Simulation summary

1. cubic Ir7Mg4As6 in Im-3m, no. 229: r²SCAN magnetization M 0.00 μB/atom
2. rhombohedral Ga6Li3N7 in R-3m, no. 166: HSE06 magnetization M 0.00 μB/atom
3. Ta4WC4 in I4/m: r²SCAN magnetization M 0.00 μB/atom
4. triclinic Ga7CdHg15Ag8GdS32 in P1, no. 1: r²SCAN (remark: the magnetic order is undecided) magnetization M 0.11 μB/atom